Calculated properties

Within r2SCAN on r2SCAN+rVV10 geometries, an unsupported 6-cation-layer Hf₀.₅Zr₀.₅O₂ (100) slab cleaved from the antipolar Pbca phase (indexed on a 10.0 × 5.2 × 5.1 Å cell, Hf and Zr in alternate planes, with 1 × (O replaced by 2 F) on each face per 27 Å² cell) (remark: not checked against measurements) is found to have a surface energy (mean of both faces, relative to the crystal and free HF and H2O at 0 K) of 0.37 J/m2, an energy relative to the bulk monoclinic (P21/c) phase and free HF and H2O at 0 K of 144.1 meV per cation, an energy of the crystal that it was cut from relative to the bulk monoclinic (P21/c) phase of 40.9 meV per cation, an energy change from the bare film (per O replaced by 2 F, taking up HF and giving off H2O, negative if favorable) of -2.667 eV and a magnitude of the difference between its faces' vacuum levels of 0.00 eV.
a free-standing (101) film of 5 cation layers cut from tetragonal (P42/nmc) ZrO2 (indexed on a 3.6 × 3.6 × 5.2 Å cell, with 4 H2O taken up on each face per 45 Å² cell) was studied in one-shot HSE06 on r2SCAN+rVV10 orbitals and geometries (remark: the same calculation in r2SCAN+rVV10 missed its lab check), where its surface energy (mean of both faces, relative to the crystal and free H2O at 0 K) equals -0.17 J/m2 and its energy change from the bare film (per H2O taken up, negative if favorable) equals -0.947 eV.
an unsupported (100) nanosheet comprising 8 cationic layers of t-HfO₂ (P42/nmc) (indexed on a 3.6 × 3.6 × 5.2 Å cell, with 1 HF taken up on each face per 37 Å² cell) was studied in r2SCAN on r2SCAN+rVV10 geometries (remark: not checked against measurements; it may have no barrier to the lower form; only metastable), where its surface energy (mean of both faces, relative to the crystal and free HF at 0 K) equals 0.47 J/m2 and its energy relative to the bulk monoclinic (P21/c) phase and free HF at 0 K equals 282.4 meV per cation.
Within r2SCAN on r2SCAN+rVV10 geometries, an isolated slab of 12 cation layers cleaved from bulk α-Al₂O₃ (corundum, R-3c) along the (10-10) plane (indexed on a 4.8 × 4.8 × 13.0 Å cell, with 2 H2O taken up on each face per 62 Å² cell) (remark: the same calculation in r2SCAN+rVV10 missed its lab check) is found to have a surface energy (mean of both faces, relative to the crystal and free H2O at 0 K) of 1.28 J/m2 and an energy change from the bare film (per H2O taken up, negative if favorable) of -2.151 eV.
a (375)-oriented cobalt disilicide surface (fluorite structure, unreconstructed, terrace ending in a whole Si-Co-Si layer, vicinal to (111), lowest-energy edge termination in PBEsol at midway chemical potentials, whose least coordinated atom is Si with 5 neighbours, with 1 more Si atom per period than the crystal and its terraces would have) was studied in LDA on rescaled PBEsol geometries (remark: not checked against measurements), where its surface energy (chemical potentials midway between the pure elements' limits) equals 2.09 J/m2.
Within RPBE//rev-vdW-DF2, a (110)-oriented ruthenium monosilicide surface in Pm-3m (remark: not checked against measurements) is found to have a surface energy of 1.39 J/m2.